compound, space group, system, theory, remark, result
gaseous Mo(MeCp)(CO)(NO), -, name: carbonyl(methylcyclopentadienyl)(nitrosyl)molybdenum, G0W0@ωB97X-D3(BJ)//ωB97X-D3(BJ), not checked against measurements, "electron binding energy of occupied level 1, numbered downward from the highest with degenerate levels taken together 7.1 eV; electron binding energy of occupied level 2, numbered downward from the highest with degenerate levels taken together 8.0 eV; electron binding energy of occupied level 3, numbered downward from the highest with degenerate levels taken together 9.5 eV; electron binding energy of occupied level 4, numbered downward from the highest with degenerate levels taken together 9.8 eV; electron binding energy of occupied level 5, numbered downward from the highest with degenerate levels taken together 13.0 eV; electron binding energy of occupied level 6, numbered downward from the highest with degenerate levels taken together 13.2 eV"
"indium gallium oxide (amorphous, 1 In per 5 Ga)", -, "Ga atom (bonded to 4 O; 2.98 Å from the defect) at an O vacancy with two H 4.0 and 5.8 Å away (charge +2; as one H on metal and a hydroxyl; the missing O was bonded to 3 Ga; the metals nearest to the vacant site are Ga at 2.1 Å, Ga at 2.2 Å, Ga at 2.6 Å, Ga at 2.8 Å and Ga at 3.0 Å)", r2SCAN, "not checked against measurements; a learned potential made the glass; includes a lasting rearrangement of the glass; without the cell's charged background, about 0.2 eV higher per unit of positive charge; with the core hole its sign may differ", "initial-state contribution to the Ga 1s binding energy shift from the average over Ga atoms in the defect-free film 0.36 eV; initial-state contribution to the Ga 1s binding energy shift, referenced to the same atom with no defect present 0.38 eV"
amorphous Na2Si2O5, -, "one H2 molecule, at one cell's bottleneck, in a ring of 2 Na, 3 Si and 5 O atoms, centred 2 Å from the nearest atom of the undisturbed glass, closest contact H to O 2.15 Å", transition-state theory on r2SCAN+rVV10, not checked against measurements; a learned potential made the glass; a lower path may be missing; uncertain by an order of magnitude or more; a real film may be far more permeable, "log₁₀ gas permeability in mol·m/(m²·s·Pa), that cell, dilute limit, 25 °C -28.4; log₁₀ gas permeability in mol·m/(m²·s·Pa), that cell, dilute limit, 200 °C -22.8; log₁₀ gas permeability in mol·m/(m²·s·Pa), that cell, dilute limit, 400 °C -20.0"
amorphous 3:1:1 indium-gallium-zinc oxide, -, "O atom (bonded to 2 In and 1 Ga; 1.89 Å from the defect) at interstitial H (charge -1; as a hydroxyl; nearest metals Zn at 2.4 Å, In at 2.6 Å, Ga at 2.6 Å, In at 2.7 Å and In at 2.9 Å)", r2SCAN, "not checked against measurements; a learned potential made the glass; metals trap two of the electrons, and in HSE06 such forms are almost never as stable as charge +1; includes a lasting rearrangement of the glass; without the cell's charged background, about 0.2 eV higher per unit of positive charge; with the core hole its sign may differ", "initial-state contribution to the O 1s binding energy shift from the average over O atoms in the defect-free film 0.24 eV; initial-state contribution to the O 1s binding energy shift, referenced to the same atom with no defect present 0.36 eV"
the reaction Ti(CH3)2Cp2* + H* → Ti(CH3)2(Cp)* + CpH* on Si-terminated C54-TiSi2(111) precovered with 13.2 H per nm², -, 1.82 nm² cell, r2SCAN+rVV10//rev-vdW-DF2, "the same calculation in rev-vdW-DF2 missed its lab check on clean surfaces' barriers; the surface itself rearranges; the layer rearranges into a lower form than its reference; the layer has a lower arrangement that the search missed; the search may have missed a lower arrangement of the layer; may include a further rebuilding of the surface; only an estimate, as no saddle converged", activation barrier with respect to the separately adsorbed reactants 1.69 eV
AlN, -, "nearest-neighbor Hf_Al–Si_Al pair, charge +1, spin 1/2, about C1 symmetry, nucleus: Hf with 5 N at 2.02 to 2.76 Å, part of the defect and with the most spin", r2SCAN on HSE06 geometries, "hardly checked against measurements for such a metal; sensitive to the k-mesh; rough, as it's sensitive to the k-mesh; the orbital term is left out, and may be large; the isotropic part lacks core polarization", Hf-177 isotropic HFCC 22.4 MHz; ¹⁷⁷Hf dipolar HFC A_dip (A∥ = A_iso + 2A_dip) -5.64 MHz
"indium gallium oxide (amorphous, 1 In per 2 Ga)", -, "O atom (bonded to 1 In and 2 Ga at 1.83 to 2.16 Å), no defects, quench #8", LAK on r2SCAN geometries, such values missed their lab check; a learned potential made the glass, ¹⁷O quadrupolar coupling constant C_Q 4.84 MHz
"CH2CCHNH2 on θ-CuAl2(101), Al/Cu termination", -, -, detailed balance with unit sticking on rev-vdW-DF2, this method missed its lab check on binding energies, log10 k_des (s⁻¹) at 200 °C -3.6; log10 k_des (s⁻¹) at 300 °C 0.3; log10 k_des (s⁻¹) at 400 °C 3.0
"Si(OEt)4 adsorbed on hydroxylated monoclinic HfO2(001), with 7.6 bridging OH per nm²", -, "adsorbed without dissociation, 0.95/nm²", r2SCAN+rVV10, -, sum of the net atomic Bader charges over the adsorbate 0.08 e; E_vac(after adsorption) − E_vac(before adsorption) -0.51 eV
SiCl3OCH3 adsorbed on Si-terminated ZrSi2(021) (axes c < a < b), -, -, RPBE//rev-vdW-DF2, "the same calculation in rev-vdW-DF2 missed its lab check; an adsorbed state has a lower form, perhaps behind a barrier", "ΔE_ads (negative for stable adsorption) 0.24 eV; formation energy referenced to gas-phase CH4, H2O, SiH4, HCl and H2 -1.31 eV"
clean Rh(111) surface, -, "surface Rh atom (bonded to 9 Rh, and to Ru of the adsorbate; level with the adsorbate-free surface's top heavy atom; one of 3 alike) beside intact adsorbed RuCp2, θ = 1.01 nm⁻²", PBEsol ΔSCF on r2SCAN+rVV10 geometries, "its lab check passed, but had no case like this; partly dissociated, with a bond stretched by over 18%; at best metastable, as a reacted form is lower", "E_B(Rh 3d5/2) (E_F = 0, calibrated to one experimental line) 307.04 eV; Rh 3d5/2 core-level shift with respect to the substrate line -0.18 eV"
HfN, Fm-3m, "additional atom of iron, having replaced one N by kick-out, that N pushed off its site", r2SCAN, -, "q_Bader(Fe) -1.45 e; Fe site moment, m(Fe) 0 μ_B; trace of the relaxation volume tensor 21.3 Å³; d_min(Fe-N) 1.79 Å; d_min(Fe-Hf) 2.28 Å"
reaction Ni(iPr-dad)2(g) + Al(CH3)3(g) + 3/2 H2(g) → NiAl(s) + 2 iPr-dad(g) + 3 CH4(g), -, "iPr-dad: 1,4-diisopropyl-1,4-diazabutadiene", r2SCAN+rVV10//rev-vdW-DF2, "this method missed its lab check, putting depositions too far uphill", ΔE_elec of reaction -2.59 eV; reaction free energy at 200 °C with each gas at 1 bar -3.49 eV; reaction free energy at 300 °C with each gas at 1 bar -3.71 eV; reaction free energy at 400 °C with each gas at 1 bar -3.92 eV
HfC, Fm-3m, "Rh diffusion via vacancies, substituting for Hf, as a complex with a vacant Hf site", RPBE on r2SCAN geometries, not checked against measurements, impurity–vacancy binding energy (positive if attractive) 1.35 eV
solid Fe(C7H7O2)2 (C7H7O2 has SMILES COC([O-])=C1C=CC=C1), -, "molecular crystal, space group C2/c, 4 formula units per primitive cell", PBE0-D4//rev-vdW-DF2, the same calculation in rev-vdW-DF2 missed its lab check on differences between like compounds, sublimation energy excluding zero-point and thermal contributions 112.6 kJ/mol; heat of sublimation at 298 K (approximated as static energy − 2RT) 107.7 kJ/mol; D4 dispersion contribution to the static sublimation energy 105.1 kJ/mol
amorphous 5:1:3 indium-gallium-zinc oxide, -, "O atom (bonded to 3 In and 1 Zn at 1.90 to 2.36 Å), no defects, quench #6", r2SCAN with semicore states, such values missed their lab check; a learned potential made the glass, ¹⁷O quadrupolar coupling constant C_Q -2.39 MHz
gaseous Ru(C5Me5)(C5H7N2) (C5H7N2 has SMILES Cc1cc(C)[n-]n1), -, "from the crystal with space group P212121, Z = 4 per primitive cell", rev-vdW-DF2, -, lowest ω_harm 12 cm⁻¹
amorphous In-Zn oxide (In:Zn = 1:2), -, "O atom (bonded to 1 In and 3 Zn; 2.79 Å from the defect) at an O vacancy (charge +2; the missing O was bonded to 1 In and 3 Zn; nearest metals Zn at 1.6 Å, Zn at 2.2 Å, Zn at 2.2 Å, In at 3.2 Å and In at 3.3 Å)", r2SCAN, such values missed their lab check; a learned potential made the glass; includes a lasting rearrangement of the glass, ¹⁷O quadrupolar coupling constant C_Q -2.43 MHz; EFG asymmetry parameter η 0.46
gaseous W(CO)4(py)⁺, -, "doublet, cation of: tetracarbonyl(pyridine)tungsten", ωB97X-D3(BJ), -, maximum Hirshfeld spin on an individual carbonyl ligand 0.19; Hirshfeld α−β population summed over the C5H5N ligand 0.02
amorphous Ga-Zn oxide (Ga:Zn = 1:1), -, "O atom (bonded to 1 Ga and 2 Zn; 2.75 Å from the defect) at an O vacancy (charge +2; the missing O was bonded to 1 Ga and 2 Zn; nearest metals Zn at 1.9 Å, Ga at 2.4 Å, Zn at 2.4 Å, Ga at 2.7 Å and Zn at 2.8 Å)", LAK on r2SCAN geometries, such values missed their lab check; a learned potential made the glass, ¹⁷O quadrupolar coupling constant C_Q 4.78 MHz
the reaction SiH2I2* → SiH2I* + I* on Si-terminated PtSi(011) (axes b < a < c) precovered with 6.3 I per nm², -, 1.58 nm² cell, harmonic transition-state theory on RPBE//rev-vdW-DF2, "the barrier may be too high, as the path starts above the reactants' lowest state; the layer rearranges into a higher form than its reference, and a lower one may exist", "log10(reaction probability per collision from the gas) at 300 °C, site blocking by the layer ignored -32.5"
H-containing B_Si complex near the interface of HfO2/SiO2 on Si0.75Ge0.25(001) coherently strained to Si, -, "d = 7.3 Å into Si0.75Ge0.25, measured from interface 1 (SiO2 on the upper (001) face of Si0.75Ge0.25)", HISS, one site in one model; shallow levels aren't counted, stable charge state q for E_F anywhere in the Si0.75Ge0.25 band gap 0.00 e
the reaction SiH2Br2* → SiHBr2* + H* on Mo/Si-terminated tetragonal MoSi2(110), -, -, optB88-vdW//rev-vdW-DF2, not checked against measurements, "reaction energy E_rxn, non-interacting separate adsorbates -0.09 eV"
clean Mo(110) surface, -, "band of the symmetric Mo-N stretch of NH2 bonded to two Mo (one mode per cell) at the reacting site after the step NH3 → NH2* + H* (NH3 dissociates at a bond to H), slab model with a cell area of 1.1 nm²", PBEsol, such values missed their lab check in r2SCAN+rVV10; the product may have lower forms, harm. freq. 521 cm⁻¹